formula	case	theory	surface formation energy [J/m²]
pyrite-type PbO2	(001) face, slab thickness = 8.1 Å	r²SCAN+rVV10	1.4